Computed values

DFT-PBEsol predicts that CaHfNbIr2 (I-4m2) (lattice fixed to that of CaTiNbIr2) has a resistivity times mean free path, ρλ (along c) of 16.05 10⁻¹⁶ Ω m².